Relaxed structures from a DFT study of the ligand transfer Cl* + Zn(C2H5)2 → C2H5* + ZnCl(C2H5), which hands C2H5 to a top Pd atom (originally bonded to 4 Cl) on α-PdCl2(110)

They can include metastable forms and reference structures, such as a clean host or a free molecule. Learned potentials proposed many of the starting structures, and made any amorphous part.

A slab (48 Cl and 24 Pd atoms), relaxed in r2SCAN+rVV10 with the first 20 atoms held:
72
Lattice="13.2985 0 0 6.4494 11.6299 0 0 0 27.5" pbc="T T F"
Cl 9.604 1.729 6
Cl 7.892 4.637 6
Cl 6.179 7.544 6
Cl 17.766 10.452 6
Cl 6.134 1.641 6.928
Cl 4.422 4.548 6.93
Cl 16.008 7.456 6.928
Cl 14.296 10.364 6.93
Pd 11.44 0.853 7.105
Pd 3.921 2.296 7.088
Pd 9.727 3.76 7.105
Pd 15.507 5.203 7.088
Pd 8.015 6.668 7.105
Pd 13.795 8.111 7.088
Pd 6.303 9.575 7.104
Pd 12.083 11.018 7.088
Cl 3.413 0.039 7.16
Cl 1.701 2.946 7.162
Cl 13.287 5.854 7.16
Cl 11.575 8.761 7.162
Cl 11.599 2.904 8.155
Cl 9.888 5.812 8.155
Cl 8.175 8.719 8.155
Cl 6.463 11.627 8.154
Cl 8.542 1.107 9.511
Cl 6.832 4.016 9.509
Cl 5.117 6.922 9.511
Cl 16.706 9.83 9.509
Cl 5.12 1.05 10.444
Cl 14.994 6.865 10.444
Cl 3.408 3.958 10.45
Cl 13.282 9.772 10.45
Pd 10.41 0.249 10.576
Pd 2.904 1.703 10.577
Pd 8.698 3.156 10.577
Pd 14.49 4.61 10.577
Pd 6.985 6.065 10.577
Pd 12.778 7.517 10.577
Pd 5.273 8.972 10.577
Pd 11.066 10.425 10.577
Cl 13.986 2.356 10.709
Cl 12.273 5.263 10.703
Cl 10.562 8.171 10.709
Cl 8.849 11.077 10.702
Cl 10.564 2.298 11.644
Cl 8.853 5.206 11.642
Cl 7.14 8.112 11.645
Cl 18.727 11.022 11.642
Cl 7.506 0.5 12.991
Cl 5.796 3.409 12.987
Cl 4.082 6.315 12.991
Cl 15.671 9.224 12.987
Cl 4.11 0.458 13.992
Pd 7.662 2.55 14.047
Cl 2.399 3.366 14.005
Pd 5.949 5.457 14.047
Cl 13.984 6.273 13.994
Pd 17.536 8.364 14.047
Cl 12.273 9.181 14.005
Pd 15.824 11.272 14.047
Pd 1.89 1.109 14.066
Pd 13.477 4.017 14.067
Pd 11.765 6.924 14.067
Pd 10.052 9.831 14.066
Cl 12.976 1.764 14.225
Cl 11.264 4.671 14.215
Cl 9.552 7.579 14.225
Cl 7.839 10.486 14.214
Cl 9.486 1.666 15.163
Cl 7.778 4.575 15.159
Cl 6.062 7.481 15.164
Cl 17.652 10.391 15.159

A slab (4 C, 48 Cl, 10 H, 24 Pd and 1 Zn atoms), relaxed in r2SCAN+rVV10 with the first 20 atoms held:
87
Lattice="13.2985 0 0 6.4494 11.6299 0 0 0 27.5" pbc="T T F"
Cl 9.604 1.729 6
Cl 7.892 4.637 6
Cl 6.179 7.544 6
Cl 17.766 10.452 6
Cl 6.134 1.641 6.928
Cl 4.422 4.548 6.93
Cl 16.008 7.456 6.928
Cl 14.296 10.364 6.93
Pd 11.44 0.853 7.105
Pd 3.921 2.296 7.088
Pd 9.727 3.76 7.105
Pd 15.507 5.203 7.088
Pd 8.015 6.668 7.105
Pd 13.795 8.111 7.088
Pd 6.303 9.575 7.104
Pd 12.083 11.018 7.088
Cl 3.413 0.039 7.16
Cl 1.701 2.946 7.162
Cl 13.287 5.854 7.16
Cl 11.575 8.761 7.162
Cl 11.593 2.903 8.163
Cl 9.883 5.807 8.163
Cl 8.176 8.721 8.154
Cl 6.464 11.626 8.155
Cl 8.545 1.101 9.529
Cl 6.83 4.012 9.531
Cl 5.139 6.925 9.504
Cl 16.721 9.838 9.505
Cl 3.402 3.949 10.382
Cl 13.278 9.761 10.38
Cl 5.121 1.043 10.499
Cl 14.995 6.859 10.493
Pd 10.415 0.247 10.594
Pd 2.902 1.696 10.574
Cl 13.98 2.346 10.649
Pd 8.691 3.147 10.604
Pd 14.488 4.603 10.573
Pd 6.99 6.062 10.595
Pd 12.776 7.509 10.572
Cl 10.557 8.159 10.646
Pd 5.286 8.974 10.576
Pd 11.064 10.417 10.573
Cl 12.276 5.258 10.779
Cl 8.853 11.074 10.775
Cl 10.551 2.289 11.681
Cl 8.842 5.189 11.681
Cl 7.148 8.118 11.651
Cl 18.736 11.016 11.654
Cl 7.494 0.477 13.02
Cl 5.778 3.389 13.021
Cl 4.116 6.324 12.95
Cl 15.703 9.227 12.954
Cl 2.373 3.329 13.811
Cl 12.237 9.161 13.807
Cl 4.101 0.442 14.116
Pd 1.878 1.088 14.09
Pd 7.63 2.518 14.097
Pd 13.475 4.004 14.091
Pd 5.936 5.439 14.077
Cl 13.995 6.267 14.104
Pd 11.764 6.912 14.091
Pd 17.521 8.341 14.08
Pd 10.037 9.815 14.087
Pd 15.811 11.25 14.077
Cl 12.96 1.75 14.161
Cl 9.542 7.555 14.155
Cl 11.283 4.673 14.422
Cl 7.845 10.479 14.416
Cl 9.443 1.627 15.226
Cl 7.73 4.535 15.227
Cl 6.074 7.479 15.169
Cl 17.656 10.376 15.174
H 3.625 5.235 15.605
H 14.496 9.322 15.605
Zn 15.688 7.267 16.458
C 3.309 5.563 16.602
C 14.628 8.888 16.602
H 14.797 4.334 16.709
H 12.681 7.885 16.698
C 15.738 4.479 17.25
H 4.231 5.705 17.177
C 13.258 8.641 17.242
H 15.19 9.629 17.18
H 2.944 3.507 17.266
H 12.646 9.549 17.261
H 15.477 4.729 18.28
H 13.347 8.289 18.272

A slab (4 C, 48 Cl, 10 H, 24 Pd and 1 Zn atoms), relaxed in r2SCAN+rVV10 with the first 20 atoms held:
87
Lattice="13.2985 0 0 6.4494 11.6299 0 0 0 27.5" pbc="T T F"
Cl 9.604 1.729 6
Cl 7.892 4.637 6
Cl 6.179 7.544 6
Cl 17.766 10.452 6
Cl 6.134 1.641 6.928
Cl 4.422 4.548 6.93
Cl 16.008 7.456 6.928
Cl 14.296 10.364 6.93
Pd 11.44 0.853 7.105
Pd 3.921 2.296 7.088
Pd 9.727 3.76 7.105
Pd 15.507 5.203 7.088
Pd 8.015 6.668 7.105
Pd 13.795 8.111 7.088
Pd 6.303 9.575 7.104
Pd 12.083 11.018 7.088
Cl 3.413 0.039 7.16
Cl 1.701 2.946 7.162
Cl 13.287 5.854 7.16
Cl 11.575 8.761 7.162
Cl 6.467 11.629 8.15
Cl 11.594 2.903 8.163
Cl 9.883 5.808 8.163
Cl 8.178 8.722 8.152
Cl 8.541 1.097 9.532
Cl 6.829 4.007 9.532
Cl 5.14 6.923 9.501
Cl 16.727 9.837 9.496
Cl 3.407 3.949 10.395
Cl 13.284 9.761 10.395
Cl 5.125 1.043 10.48
Cl 15 6.859 10.494
Pd 10.418 0.246 10.586
Pd 2.907 1.696 10.57
Pd 8.692 3.144 10.603
Pd 14.493 4.603 10.58
Pd 6.992 6.059 10.591
Pd 12.781 7.509 10.581
Pd 5.292 8.974 10.566
Pd 11.069 10.416 10.57
Cl 13.985 2.347 10.659
Cl 10.562 8.159 10.66
Cl 8.856 11.072 10.745
Cl 12.28 5.257 10.779
Cl 7.157 8.118 11.638
Cl 18.749 11.022 11.634
Cl 10.551 2.285 11.68
Cl 8.843 5.188 11.679
Cl 4.124 6.32 12.944
Cl 15.716 9.232 12.941
Cl 7.494 0.472 13.034
Cl 5.783 3.383 13.028
Cl 2.388 3.338 13.855
Cl 12.258 9.16 13.852
Pd 17.546 8.35 14.049
Cl 4.108 0.439 14.057
Pd 1.888 1.09 14.064
Pd 7.634 2.515 14.106
Pd 13.488 4.01 14.1
Pd 5.946 5.438 14.07
Cl 14.009 6.271 14.118
Pd 11.778 6.911 14.1
Pd 10.049 9.812 14.062
Pd 15.826 11.252 14.069
Cl 12.971 1.756 14.161
Cl 9.556 7.552 14.162
Cl 7.85 10.475 14.336
Cl 11.29 4.669 14.402
Cl 6.103 7.492 15.133
Cl 17.7 10.391 15.128
Cl 9.446 1.62 15.237
Cl 7.732 4.535 15.233
H 3.76 5.34 15.69
H 14.663 9.434 15.68
Zn 15.665 7.274 16.523
C 14.638 8.915 16.645
C 3.295 5.576 16.654
H 15.821 4.808 16.793
H 13.59 8.616 16.78
H 5.135 6.212 17.649
H 16.089 10.21 17.644
H 4.804 4.492 17.81
C 4.333 5.481 17.776
C 15.059 9.867 17.768
H 14.425 10.759 17.805
H 14.997 9.389 18.749
H 3.89 5.659 18.758

A slab (4 C, 48 Cl, 10 H, 24 Pd and 1 Zn atoms), relaxed in r2SCAN+rVV10 with the first 20 atoms held:
87
Lattice="13.2985 0 0 6.4494 11.6299 0 0 0 27.5" pbc="T T F"
Cl 9.604 1.729 6
Cl 7.892 4.637 6
Cl 6.179 7.544 6
Cl 17.766 10.452 6
Cl 6.134 1.641 6.928
Cl 4.422 4.548 6.93
Cl 16.008 7.456 6.928
Cl 14.296 10.364 6.93
Pd 11.44 0.853 7.105
Pd 3.921 2.296 7.088
Pd 9.727 3.76 7.105
Pd 15.507 5.203 7.088
Pd 8.015 6.668 7.105
Pd 13.795 8.111 7.088
Pd 6.303 9.575 7.104
Pd 12.083 11.018 7.088
Cl 3.413 0.039 7.16
Cl 1.701 2.946 7.162
Cl 13.287 5.854 7.16
Cl 11.575 8.761 7.162
Cl 0.022 0 8.144
Cl 11.588 2.901 8.169
Cl 9.889 5.811 8.155
Cl 8.164 8.715 8.169
Cl 6.847 4.023 9.497
Cl 16.736 9.845 9.477
Cl 8.52 1.084 9.551
Cl 5.098 6.899 9.552
Cl 3.397 3.941 10.356
Cl 13.274 9.754 10.386
Cl 5.116 1.041 10.509
Cl 14.991 6.856 10.541
Pd 10.412 0.244 10.587
Pd 2.896 1.69 10.56
Cl 13.973 2.343 10.607
Pd 8.688 3.144 10.594
Pd 14.485 4.598 10.58
Pd 6.979 6.054 10.6
Pd 12.772 7.504 10.598
Cl 10.552 8.158 10.648
Pd 5.274 8.964 10.582
Pd 11.062 10.413 10.58
Cl 12.277 5.253 10.828
Cl 8.851 11.067 10.778
Cl 8.866 5.2 11.641
Cl 18.76 11.027 11.609
Cl 10.526 2.276 11.697
Cl 7.103 8.09 11.701
Cl 15.738 9.251 12.913
Cl 5.822 3.424 12.964
Cl 7.448 0.457 13.069
Cl 4.035 6.282 13.059
Cl 2.352 3.309 13.74
Cl 12.248 9.144 13.841
Cl 4.092 0.44 14.124
Pd 1.867 1.074 14.057
Cl 12.949 1.745 14.084
Pd 7.633 2.525 14.086
Pd 13.476 3.996 14.116
Pd 5.929 5.441 14.09
Cl 9.554 7.546 14.141
Pd 17.518 8.347 14.082
Pd 10.045 9.806 14.089
Pd 15.813 11.26 14.061
Pd 11.777 6.9 14.156
Cl 14.006 6.254 14.255
Cl 7.849 10.462 14.408
Cl 11.297 4.664 14.515
Cl 7.795 4.574 15.148
Cl 17.715 10.425 15.082
Cl 9.405 1.609 15.261
Cl 5.985 7.437 15.277
H 14.666 9.055 15.583
H 3.93 4.672 15.665
C 3.631 4.839 16.705
H 13.566 8.32 16.73
C 14.447 8.963 16.651
H 2.801 4.144 16.88
Zn 16.272 6.648 16.919
H 14.151 9.959 17.002
C 15.637 8.404 17.43
H 16.478 9.103 17.39
H 5.154 3.485 17.514
H 5.655 5.169 17.471
C 4.798 4.513 17.645
H 15.375 8.321 18.493
H 4.519 4.624 18.695

A slab (2 C, 47 Cl, 5 H and 24 Pd atoms), relaxed in r2SCAN+rVV10 with the first 20 atoms held:
78
Lattice="13.2985 0 0 6.4494 11.6299 0 0 0 27.5" pbc="T T F"
Cl 9.604 1.729 6
Cl 7.892 4.637 6
Cl 6.179 7.544 6
Cl 17.766 10.452 6
Cl 6.134 1.641 6.928
Cl 4.422 4.548 6.93
Cl 16.008 7.456 6.928
Cl 14.296 10.364 6.93
Pd 11.44 0.853 7.105
Pd 3.921 2.296 7.088
Pd 9.727 3.76 7.105
Pd 15.507 5.203 7.088
Pd 8.015 6.668 7.105
Pd 13.795 8.111 7.088
Pd 6.303 9.575 7.104
Pd 12.083 11.018 7.088
Cl 3.413 0.039 7.16
Cl 1.701 2.946 7.162
Cl 13.287 5.854 7.16
Cl 11.575 8.761 7.162
Cl 11.606 2.908 8.147
Cl 8.182 8.723 8.146
Cl 9.883 5.81 8.16
Cl 6.457 11.624 8.162
Cl 8.567 1.118 9.488
Cl 6.815 4 9.529
Cl 5.137 6.934 9.474
Cl 16.688 9.819 9.537
Cl 5.12 1.04 10.443
Cl 3.402 3.95 10.462
Cl 14.989 6.853 10.459
Cl 13.279 9.765 10.47
Pd 10.414 0.248 10.582
Pd 2.902 1.693 10.584
Pd 8.701 3.157 10.578
Pd 14.482 4.594 10.579
Pd 6.985 6.063 10.566
Pd 12.771 7.51 10.572
Pd 5.276 8.971 10.573
Pd 11.061 10.418 10.585
Cl 13.984 2.341 10.707
Cl 12.266 5.256 10.675
Cl 10.557 8.161 10.727
Cl 8.846 11.07 10.696
Cl 10.586 2.31 11.621
Cl 7.164 8.12 11.614
Cl 8.825 5.199 11.667
Cl 18.703 10.997 11.679
Cl 7.575 0.507 12.938
Cl 4.173 6.327 12.917
Cl 5.791 3.37 13.034
Cl 15.652 9.168 13.035
H 14.847 6.054 13.316
H 13.389 6.746 13.364
Cl 4.106 0.485 13.968
Cl 2.377 3.387 14.037
Pd 13.443 4.082 14.034
C 14.013 6.014 14.031
Pd 11.765 6.972 13.972
Cl 12.292 9.235 14.045
Pd 1.87 1.135 14.062
Pd 7.684 2.527 14.055
Cl 11.223 4.754 14.094
Pd 5.972 5.43 14.059
Pd 17.557 8.339 14.054
Pd 10.057 9.867 14.099
Pd 15.836 11.24 14.059
Cl 12.947 1.68 14.211
Cl 7.844 10.496 14.203
Cl 9.595 7.606 14.355
Cl 9.546 1.66 15.12
Cl 6.116 7.477 15.134
Cl 7.739 4.518 15.238
Cl 17.591 10.314 15.25
C 14.414 6.526 15.394
H 14.652 7.596 15.362
H 15.309 5.992 15.722
H 13.641 6.374 16.149
